{"formula": "alpha-quartz SiO2", "case": "N-S pair (N_O–S_O)", "xc": "HSE06", "remark": "shallow levels aren't counted", "lowest stable charge [e]": -1}
{"formula": "α-V2Mg2O7(10-1) slab", "case": "terminated by O over O, O and MgV", "xc": "r²SCAN", "filled surface states above valence top [eV]": 0.27, "tensile surface stress averaged over directions [N/m]": 0.7}
{"formula": "zinc-blende ZnSe", "sg": "F-43m", "case": "Al-Cl pair (Al_Zn–Cl_Se)", "xc": "HSE06", "remark": "the host may rearrange around Al_Zn–Cl_Se(0)", "net spin moment (charge 0) [μB]": 0}
{"formula": "orthorhombic Sc-Nb-Co-Bi compound ScNbCo2Bi2(001) slab", "sg": "Pmn21", "case": "terminated by Co over ScBi, from the bulk band edges", "xc": "r²SCAN", "ionization energy [eV]": 4.1}
{"formula": "Mg2HgCdSe4", "sg": "I-42m", "case": "interstitial H", "xc": "HSE06", "remark": "further charges may be stable", "transition level above valence band (+1/-1) [eV]": 1.87, "transition level below conduction band (+1/-1) [eV]": 0.11}
{"formula": "monoclinic gallium aluminum nitride (GaAl2N3)", "sg": "Cc", "xc": "r2SCAN with HSE06 band edges", "p type limit above valence band [eV]": 0.30, "n type limit below conduction band [eV]": -0.58}
{"formula": "HfZrSe4", "sg": "C2/m", "xc": "r2SCAN+rVV10", "volume [Å³ per atom]": 26}
{"formula": "Sr2ZnO3", "sg": "Pnma", "case": "Zn vacancy", "xc": "r2SCAN with HSE06 band edges", "remark": "further charges may be stable", "transition level above valence band (+2/+1) [eV]": 0.48, "transition level below conduction band (+2/+1) [eV]": 3.82, "transition level above valence band (-1/-2) [eV]": 1.44, "transition level below conduction band (-1/-2) [eV]": 2.86}
{"formula": "rhombohedral nickel iron oxide (NiFe5O8)", "sg": "R-3m", "case": "(0001)-oriented surface, terminated by a half layer of Ni over Fe", "xc": "r²SCAN", "outer atoms move out from slab middle (Ni) [Å]": -0.18}
{"formula": "orthorhombic K2Nd(NO3)5·2H2O(010) slab", "sg": "Fdd2", "case": "terminated by H (out of KOH) over H, O, KO (out of KOH), N, 2 O, O, O, O, O, N, NdNO, N, O, O, O, O, 2 O, N, KOH, H, O, O, H, KOH and N", "xc": "r²SCAN", "surface energy [J/m²]": 0.3}
{"formula": "Sr2Ru0.267Rh0.733O4", "sg": "I4/mmm", "case": "disordered solid solution", "xc": "r²SCAN", "mean nearest neighbour distances (Ru–O) [Å]": 1.95, "mean nearest neighbour distances (Rh–O) [Å]": 2.00}
{"formula": "orthorhombic rubidium cobalt sulfide (Rb2Co3S4)", "sg": "Ibam", "case": "(110)-oriented surface, terminated by Rb over 2 S, from the bulk band edges", "xc": "r²SCAN", "ionization energy [eV]": 4.1}